At the r2SCAN with HSE06's shift level, Al–La–Ti–O glass (28.6 at.% Al, 6.3 at.% La, 4.3 at.% Ti and 60.9 at.% O) (remark: a learned potential made the glass) shows a calculated Tauc gap of 4.31 eV and a refractive index at 633 nm of 1.827. At the r²SCAN level, GeAsSbSe glass (atomic ratio Ge:As:Sb:Se = 9:5:5:81) (remark: a learned potential made the glass) shows a static dielectric constant of 9.74. At the r²SCAN level, amorphous Si57La32Y11 oxynitride with 19% N (remark: a learned potential made the glass) shows a static dielectric constant of 13.1. According to r2SCAN+rVV10, amorphous Ta71Zr29 oxide (remark: a learned potential made the glass) has a density of 7.084 g/cm³, a Young's modulus of 94.0 GPa, a mean coordination of the cations of 5.84, a mean bond length of 2.014 Å and a formation energy of -3.18 eV/atom. At the r2SCAN with HSE06's shift level, Zr–Al–Hf–Si–O glass (14.6 at.% Zr, 8 at.% Al, 6.2 at.% Hf, 5.9 at.% Si and 65.3 at.% O) (remark: a learned potential made the glass) shows a calculated Tauc gap of 5.46 eV and a refractive index at 633 nm of 1.962. According to r²SCAN, GeSbS glass (atomic ratio Ge:Sb:S = 14:37:49) (remark: a learned potential made the glass) has a static dielectric constant of 20.2. At the r2SCAN+rVV10 level, Si–O–N glass (38.1 at.% Si, 33.4 at.% O and 28.5 at.% N) (remark: a learned potential made the glass) shows a density of 2.657 g/cm³, a Young's modulus of 152 GPa, a mean coordination of the cations of 3.99, a mean bond length of 1.690 Å and a formation energy of -1.96 eV/atom. According to r2SCAN with HSE06's shift, Nb–Ba–O glass (23.4 at.% Nb, 9.1 at.% Ba and 67.5 at.% O) (remark: a learned potential made the glass) has a calculated Tauc gap of 4.48 eV and a refractive index at 633 nm of 2.006. At the r²SCAN level, Zr–Al–Si–O glass (21.3 at.% Zr, 9.4 at.% Al, 4.2 at.% Si and 65.1 at.% O) (remark: a learned potential made the glass) shows a static dielectric constant of 15.3. According to r2SCAN with HSE06's shift, amorphous Sb19Ag5Te46Se30 (remark: a learned potential made the glass; this method failed a lab check: Tauc gap, between like materials) has a calculated Tauc gap of 0.670 eV. According to r2SCAN+rVV10, amorphous Hf69Sc16Ti15 oxide (remark: a learned potential made the glass) has a density of 7.827 g/cm³, a Young's modulus of 135 GPa, a mean coordination of the cations of 6.22, a mean bond length of 2.082 Å and a formation energy of -3.68 eV/atom. According to r2SCAN with HSE06's shift, amorphous As39Ge8Te53 (remark: a learned potential made the glass) has a refractive index at 1550 nm of 4.031. According to r2SCAN with HSE06's shift, amorphous La50Zr40Hf10 oxide (remark: a learned potential made the glass) has a calculated Tauc gap of 5.20 eV and a refractive index at 633 nm of 2.104. At the r²SCAN level, Hf–Zr–Si–O glass (26 at.% Hf, 4 at.% Zr, 3.3 at.% Si and 66.7 at.% O) (remark: a learned potential made the glass) shows a static dielectric constant of 17.8. According to r2SCAN with HSE06's shift, amorphous As39Sb17In13Te31 (remark: a learned potential made the glass) has a refractive index at 1550 nm of 4.808. At the r2SCAN with HSE06's shift level, Ta–Ba–Zr–O glass (17.9 at.% Ta, 8.3 at.% Ba, 7 at.% Zr and 66.9 at.% O) (remark: a learned potential made the glass) shows a calculated Tauc gap of 5.06 eV and a refractive index at 633 nm of 1.986.